Crystal, Case, Theory, Remark, Result
amorphous Ga-Zn oxide (Ga:Zn = 1:5), "H atom (neighbours Ga at 1.61 Å (which has 3 O), Zn at 1.92 Å (3 O); nearest O at 2.77 and 2.78 Å) at an O vacancy holding one H (charge 0; as H on metal; the missing O was bonded to 2 Ga and 1 Zn; nearest metals Ga at 1.7 Å, Zn at 2.0 Å, Ga at 2.9 Å, Zn at 3.0 Å and Zn at 3.3 Å)", LAK on r2SCAN geometries, a learned potential made the glass; it may ionize in a larger cell; this form is never the stable one in HSE06, net s spin on the atom (in its PAW sphere) 0.005 electrons
amorphous gallium-zinc oxide (1:2 Ga:Zn), "O atom (neighbours Ga at 1.84 Å (which has 4 O), Ga at 1.88 Å (3 O), Ga at 1.92 Å (4 O); 3.19 Å from the defect) at an O vacancy holding one H (charge 0; as H on metal; the missing O was bonded to 1 Ga and 2 Zn; nearest metals Zn at 1.2 Å, Ga at 1.7 Å, Zn at 2.5 Å, Zn at 3.3 Å and Ga at 3.4 Å)", DFT (r2SCAN), a learned potential made the glass; it may ionize in a larger cell; this form is never the stable one in HSE06, net s spin on the atom (in its PAW sphere) 0.004 electrons; net p spin on the atom (in its PAW sphere) 0.036 electrons
amorphous indium-zinc oxide (5:1 In:Zn), "H atom (neighbours Zn at 1.79 Å (which has 4 O), In at 2.03 Å (4 O); nearest O at 2.67 and 2.70 Å) at an O vacancy with one H 2.6 Å away (charge 0; as H on metal; the missing O was bonded to 3 In; the metals nearest to the vacant site are In at 2.0 Å, In at 2.1 Å, In at 2.3 Å, Zn at 3.3 Å and Zn at 3.3 Å)", DFT (r2SCAN), a learned potential made the glass; it may ionize in a larger cell; this form is never the stable one in HSE06, net s spin on the atom (in its PAW sphere) 0.010 electrons
amorphous Ga-Zn oxide (Ga:Zn = 1:1), "Zn atom (neighbours O at 1.94, 2.02, 2.18 and 2.22 Å; nearest metal Zn at 2.78 Å; 3.61 Å from the defect) at an O vacancy holding one H (charge 0; as H on metal; the missing O was bonded to 1 Ga and 3 Zn; nearest metals Zn at 1.7 Å, Zn at 2.0 Å, Ga at 2.2 Å, Zn at 2.7 Å and Zn at 3.0 Å)", DFT (r2SCAN), a learned potential made the glass; it may ionize in a larger cell; this form is never the stable one in HSE06, net s spin on the atom (in its PAW sphere) 0.066 electrons; net p spin on the atom (in its PAW sphere) 0.039 electrons; net d spin on the atom (in its PAW sphere) 0.009 electrons
amorphous gallium-zinc oxide (2:1 Ga:Zn), "Ga atom (neighbours O at 1.85, 1.91, 1.96 and 2.14 Å; nearest metal Ga at 2.79 Å; 1.73 Å from the defect) with the most spin in its sphere at an O vacancy (charge +1; the missing O was bonded to 2 Ga and 1 Zn; nearest metals Ga at 1.7 Å, Zn at 2.3 Å, Ga at 3.1 Å, Ga at 3.3 Å and Ga at 3.4 Å)", HSE06 on r2SCAN geometries, a learned potential made the glass; it may ionize in a larger cell; this form is never the stable one in HSE06, net s spin on the atom (in its PAW sphere) 0.157 electrons; net p spin on the atom (in its PAW sphere) 0.101 electrons; net d spin on the atom (in its PAW sphere) 0.009 electrons
amorphous InGaZnO4 of low density (4.75 g/cm³), "O atom (neighbours Zn at 2.03 Å (which has 4 O), In at 2.06 Å (3 O), In at 2.08 Å (5 O); 5.52 Å from the defect) at an O vacancy holding one H (charge 0; as H on metal; the missing O was bonded to 1 In, 1 Ga and 1 Zn; nearest metals In at 2.1 Å, Zn at 2.1 Å, Ga at 3.0 Å, Ga at 3.5 Å and Zn at 3.7 Å)", LAK on r2SCAN geometries, a learned potential made the glass; this form is never the stable one in HSE06, net s spin on the atom (in its PAW sphere) 0.008 electrons; net p spin on the atom (in its PAW sphere) 0.113 electrons
amorphous In-Ga oxide (In:Ga = 1:5), "Ga atom (neighbours O at 1.82, 1.87, 1.88 and 1.89 Å; nearest metal Ga at 2.89 Å; 6.57 Å from the defect) at an O vacancy holding one H (charge 0; as H on metal; the missing O was bonded to 1 In and 2 Ga; nearest metals Ga at 1.8 Å, Ga at 2.2 Å, In at 2.2 Å, Ga at 2.9 Å and Ga at 3.3 Å)", HSE06 on r2SCAN geometries, a learned potential made the glass; it may ionize in a larger cell; this form is never the stable one in HSE06, net s spin on the atom (in its PAW sphere) 0.006 electrons; net p spin on the atom (in its PAW sphere) 0.004 electrons; net d spin on the atom (in its PAW sphere) 0.001 electrons
amorphous Ga2O3, "O atom (neighbours Ga at 1.89 Å (which has 4 O), Ga at 1.97 Å (4 O), Ga at 2.02 Å (4 O); 2.01 Å from the defect) at an O vacancy (charge +1; the missing O was bonded to 3 Ga; nearest metals Ga at 1.9 Å, Ga at 2.2 Å, Ga at 3.1 Å, Ga at 3.1 Å and Ga at 3.2 Å)", DFT (r2SCAN), a learned potential made the glass; this form is never the stable one in HSE06, net s spin on the atom (in its PAW sphere) 0.011 electrons; net p spin on the atom (in its PAW sphere) 0.074 electrons